Simulation summary

Calculations on Sn5Y8Sb (I-4) with r2SCAN yield an atomic volume of 28.6 A^3/atom.